Calculated properties

HSE06 + transition-state theory with a kT/h prefactor run on O-vacancy center near the interface of a nitrided SiO₂ gate dielectric on polar-oriented 4H-SiC, 2.1 Å into the amorphous SiO2 from interface 1, the Si face, (0001), of 4H-SiC against nitrided SiO2, total charge 0, reaction: Si-Si + HF → Si-F + H-Si (remark: one path at one site in one model; an end point may not be fully relaxed; not checked against measurements) finished: log10(k_forward [s⁻¹]), ZPE included, at 125 °C = 2.4, log10(k_forward [s⁻¹]), ZPE included, at 400 °C = 6.9, log10 k_−1 (k_−1 in s⁻¹, reverse step, ZPE-corrected) at 125 °C = -27.8, log10 k_−1 (k_−1 in s⁻¹, reverse step, ZPE-corrected) at 400 °C = -10.9